Computed values

Crystal, Space group, Method, Result
ThOs4As12, Im-3, GW (G0W0@r2SCAN), calculated Eg 0.61 eV
InTeSe, No. 14, r2SCAN+rVV10, effective electron mass in the b direction 0.25 mₑ; conduction-band effective mass 4° off the bc-plane normal 0.29 mₑ; electron effective mass me* at 4° from c 0.49 mₑ